Calculated properties

At the r2SCAN+rVV10 level, C14 Mn₂Sc in P6₃/mmc, hexagonal shows a cohesive energy of 3.85 eV per atom.

According to r²SCAN, hexagonal FeGe has a cohesive energy of 4.26 eV per atom.

According to r²SCAN, BiMn2O5 in Pbam has a cohesive energy of 4.74 eV per atom.

According to r²SCAN, orthorhombic Cd₂O₄Sn in Pbam, orthorhombic has a cohesive energy of 3.92 eV per atom.

According to r²SCAN, Cr3Si in Pm-3n has a cohesive energy of 3.94 eV per atom.

At the r²SCAN level, rock-salt EuTe shows a cohesive energy of 4.19 eV per atom.

At the r²SCAN level, CdI2-type I₂Mg shows a cohesive energy of 2.63 eV per atom. Experimentally, it has a cohesive energy of 174.3 kcal/mol (298 K).

According to r²SCAN, D022 Pd₃Ta in I4/mmm, tetragonal has a cohesive energy of 5.55 eV per atom.

At the RPA level, pyrite-type RuS₂ (structure from r2SCAN relaxation) shows a cohesive energy of 4.68 eV per atom. In the lab, it shows a cohesive energy of 4.88 eV per atom.

According to r²SCAN, AsCV₂ MAX phase has a cohesive energy of 5.58 eV per atom.

According to r²SCAN, Ni2Mo3O8 in P63mc has a cohesive energy of 5.58 eV per atom.

At the r2SCAN+rVV10 level, triclinic Ag₆Mo₁₀O₃₃ in P-1, triclinic shows a cohesive energy of 5.29 eV per atom.

At the r²SCAN level, Rb2CuCl4 in Cmce shows a cohesive energy of 3.13 eV per atom.

According to r2SCAN+rVV10, antifluorite Li₂Te has a cohesive energy of 3.09 eV per atom. When it is measured, the cohesive energy is 2.97 eV per atom (heats of formation).

According to r2SCAN+rVV10, LiNbO3-type LiO₃Ta has a cohesive energy of 6.68 eV per atom.

At the RPA level, brucite Mg(OH)2 in P-3m1 (on the r2SCAN+rVV10 structure) shows a cohesive energy of 4.08 eV per atom. Experiment gives it a cohesive energy of 2005.9 kJ/mol (298 K).

At the r²SCAN level, B2 AlNi shows a cohesive energy of 4.80 eV per atom.

At the RPA level, tetragonal BMn₂ in I4/mcm, tetragonal (structure from r2SCAN relaxation) shows a cohesive energy of 3.80 eV per atom.

At the r2SCAN+rVV10 level, orthorhombic BrCsI₂Pb in Pnma, orthorhombic shows a cohesive energy of 2.93 eV per atom.

At the r²SCAN level, orthorhombic FeLa₄Sb₂Se₁₀ in Pbcm, orthorhombic shows a cohesive energy of 4.48 eV per atom.

According to RPA, Cr5B3 in I4/mcm (on the r2SCAN structure) has a cohesive energy of 4.77 eV per atom.

According to r²SCAN, M'-O₄TaY has a cohesive energy of 7.44 eV per atom.

At the r²SCAN level, orthorhombic C₂LaNi in Amm2, orthorhombic shows a cohesive energy of 6.29 eV per atom.

According to r²SCAN, Mn3O4 in I41/amd has a cohesive energy of 5.09 eV per atom. In experiments on Mn3O4 (I41/amd), the cohesive energy is 3226.6 kJ/mol (enthalpy of atomisation at 298 K).